{"compound": "methylated amorphous SiO2 (a model of SiOCH), with 2.8 Si-CH3 and 1.4 OH per nm²", "system": "reaction Ru(chd)(CO)3 → Ru(chd)(CO)2* + CO (Ru(chd)(CO)3 = tricarbonyl(1,3-cyclohexadiene)ruthenium) at a full inhibitor layer of (dimethylamino)trimethylsilane (bound by SiMe3(NMe2) + H* → SiC3H9* + C2H7N; 0.7 per nm²), 1.45 nm² cell, gas at 10 Pa", "method": "transition-state theory on HSE06-D3(BJ)//r2SCAN+rVV10", "remark": "not checked against measurements; one patch of a glass that a learned potential made; the slab may have a lower form; with estimated vibrations", "k_B T² d ln k/dT for the reaction from the adsorbed state at 250 °C [eV]": 1.70, "lg(k/s⁻¹) for the reaction starting from the adsorbed state, 250 °C": -3.7, "log10 of the reactive sticking coefficient at 250 °C": -16.3}